First-principles data

crystal & space group & case & method & remark & result & measured \\
\hline
ordered Cs$_{0.5}$K$_{0.5}$O & C2/c, no. 15 & V$_{Cs}$[0] center, 32-atom cell & DFT-HSE06 & - & total spin magnetic moment of the cell 1 μB & - \\
In2AgAuAs4 & P-1 & - & DFT-r2SCAN & - & V/N 22.6 A^3/atom & - \\
Ca2Pt3CuGa4 & P-4m2 & Sc substituting for Ca, 1 in 8 & DFT-r2SCAN & - & density of states within about 0.4 eV of the Fermi energy 0.467 states/eV per atom & - \\
Zn$_{6}$S$_{2}$Se$_{3}$Te & P$\bar{4}$m2, no. 115 & Te$_{Se}$[0] center (site 1 of 2), 24-atom cell & DFT-HSE06 & - & computed largest gap near E$_{F}$ 2.097 eV; computed HOMO-LUMO gap 2.097 eV & - \\
NbO & Pm$\bar{3}$m, no. 221 & Pt$_{Nb}$ center, 1 in 12 & PBEsol+DMFT & - & highest long-lived on-site d-electron moment in the paramagnetic (PM) phase 0.231 μB; largest instantaneous d-shell magnetic moment 1.611 μB & - \\
ordered Al$_{0.5}$Ga$_{1.5}$Se$_{2}$Te$_{0.5}$S$_{0.5}$ & Pm, no. 6 & - & DFT-HSE06 & - & formation energy -0.73 eV atom⁻¹ & - \\
VRu$_{2}$Zn & P4/mmm, no. 123 & v$_{Zn}$[0] center, 32-atom cell & vdW-DF3-opt2 & - & density of states within about 0.4 eV of the Fermi energy 0.799 states/eV per atom & - \\
Ti$_{3}$Ru$_{2}$Au(101) slab & P4/mmm, no. 123 & 11.6 Å film & DFT-PBEsol & - & specific surface energy 2.41 J m⁻² & - \\
ordered WS$_{0.5}$Te$_{1.5}$ & Pmn2$_{1}$, no. 31 & P$_{S}$ center, 1 in 4 & r2SCAN+rVV10 & - & lattice parameter along the a axis 3.457 angstrom; lattice constant b 14.02 angstrom; c-axis lattice parameter 5.949 angstrom; average of the 3 shortest interatomic distances from the doping site 2.421 angstrom; volume change per atom -0.150 % & - \\
PdIn & P6/mmm, no. 191 & - & DFT-r2SCAN & - & density of states within about 0.4 eV of the Fermi energy 0.384 states/eV per atom & - \\
Mo$_{2}$CuAl$_{3}$ & P6$_{3}$/mmc, no. 194 & - & OFR2 & doubtful: it includes the strain energy of another functional's geometry & formation energy -0.21 eV atom⁻¹ & - \\
C15 NbCo2 & Fd-3m & Ag substituting for Co, 1 in 16 & r2SCAN-L & - & density of states within about 0.4 eV of the Fermi energy 1.508 states/eV per atom & - \\
TiO$_{2}$(001) slab & Pnma, no. 62 & 18.1 Å film & HSEsol & - & computed min. direct gap 4.257 eV & bulk TiO2 (anatase, I41/amd): smallest direct gap 3.5 eV \\
ordered Zr$_{0.25}$Ti$_{0.75}$Sb$_{0.5}$P$_{0.5}$ & P3m1, no. 156 & Zr$_{Sb}$[0] center (next to 3 Ti and 3 Zr), 32-atom cell & DFT-r2SCAN & - & density of states within about 0.4 eV of the Fermi energy 0.562 states/eV per atom & - \\
Nb$_{8}$Ir(110) slab & I4/mmm, no. 139 & 13.7 Å film & DFT-r2SCAN & - & WF 4.56 eV & - \\
rutile-type IrO$_{2}$ & - & Ti$_{Ir}$ center, 1 in 8 & OFR2 & - & density of states within about 0.4 eV of the Fermi energy 0.432 states/eV per atom & - \\